formula	symmetry	system	theory	remark	axial ¹⁹³Ir hyperfine coupling b (A∥ = a + 2b) [MHz]
c-Si	-	substitutional iridium atom, charge 0, spin 1/2, about C3v symmetry, nucleus: Ir with 4 Si at 2.31 to 2.34 Å, part of the defect and with the most spin	r²SCAN on HSE06 geometries	transition-metal guests' couplings missed their lab check; the orbital term is left out, and may be large; the isotropic part lacks core polarization; in a test radical the isotropic part was over 25% off the all-electron value	24.1
InGaZnO4	P2/m	Ir on Ga's site, Ga and Zn ordered in rows, charge +1, spin 1/2, about Cs symmetry, nucleus: Ir with 5 O at 1.89 to 2.06 Å, part of the defect and with the most spin	DD-PBE0 on HSE06 geometries	transition-metal guests' couplings missed their lab check; the orbital term is left out, and may be large; the isotropic part lacks core polarization	-24.7
alpha-quartz SiO2	P3221	interstitial Ir, charge +1, spin 1, about C2 symmetry, nucleus: Ir with 2 O at 2.08 Å, part of the defect and with the most spin	HSE06	transition-metal guests' couplings missed their lab check; the orbital term is left out, and may be large; the isotropic part lacks core polarization; in a test radical the isotropic part was over 25% off the all-electron value	3.42